Simulation summary

Task: estimate the binary-encounter-Bethe (BEB) theory on Hartree-Fock orbitals with an ωB97M-V threshold result for gaseous CHF2CF2 (name: 1,1,2,2-tetrafluoroethyl radical) (remark: not checked against measurements).
Answer: total electron-impact ionization cross section at 100 eV 6.87 Å², total electron-impact ionization cross section at 200 eV 6.46 Å², total electron-impact ionization cross section at 500 eV 4.33 Å² and total electron-impact ionization cross section at 1000 eV 2.78 Å²